Simulation summary

An O atom (in C2H6AlO; bonded to C and Al; accepting an H bond from O) of the adsorbed product of the step O-AlMe2* + N2O → O-AlMe(OMe)* + N2 (earlier: AlMe3 monomer binds at O-H and loses Me as CH4) on α-cristobalite SiO2(101) with 4.9 single silanols per nm² (coverage 0.61 per nm²) was studied in r2SCAN ΔSCF on r2SCAN+rVV10 geometries (remark: not checked against measurements; the product may have lower forms), where its ΔBE(O 1s) vs. O bonded to N in N₂O(g) equals -4.61 eV, its initial-state contribution to the O 1s core-level shift relative to O bonded to N in gas-phase N₂O equals -3.02 eV and its O 1s BE shift due to final-state effects, referenced to O bound to N in N₂O vapor equals -1.59 eV.

A pair made of an O vacancy defect and Sc replacing Mg in rock salt MgO (charge +1, atom: O with 1 Sc at 2.10 Å and 5 Mg at 2.13 to 2.14 Å, 2.1 Å from the defect) was studied in PBEsol ΔSCF on r2SCAN geometries (remark: such values missed their lab check), where its change in oxygen 1s binding energy from its perfect-crystal value equals 0.60 eV.

An O atom (bonded to 1 H at 0.97 Å and 2 Si at 1.76 to 1.87 Å; bonded to the added H; 1.0 Å into the amorphous SiO2 from the interface at the Si face (0001) of 4H-SiC) at a regular C-C bond with added 2 H (charge +2; 0.1 Å into the 4H-SiC from the interface at the Si face (0001) of 4H-SiC) in a stack of model 4 of SiO₂ on polar 4H-SiC surfaces was studied in r2SCAN ΔSCF on HSE06 geometries (remark: atoms' shifts narrowly missed their lab check; one small model of the interface; a bond of the stack has broken; the named bond stays whole, and another breaks), where its O 1s BE shift vs. the same atom without the defect equals 4.07 eV.

A random atom in a-InZnO (In:Zn = 2:1) (no defects introduced) was studied in HSE06 ΔSCF on r2SCAN geometries (remark: not checked against measurements; a learned potential made the glass), where its average O 1s binding energy shift of 64 sites with respect to the O average in the defect-free film equals 0.00 eV, its O 1s BE shift vs. the defect-free film's O mean (lowest of 64 sites) equals -0.70 eV, its ΔBE(O 1s) relative to the O mean in the defect-free film (max of 64 sites) equals 0.62 eV, its O 1s ΔBE spread (1σ over 64 sites) equals 0.32 eV, its O 1s XPS binding energy shift from the oxygen average of the defect-free film, mean of the 4 sites coordinated to 2 In and 1 Zn equals -0.31 eV and its O 1s XPS binding energy shift from the oxygen average of the defect-free film, mean of the 9 sites coordinated to 2 In and 2 Zn equals 0.05 eV.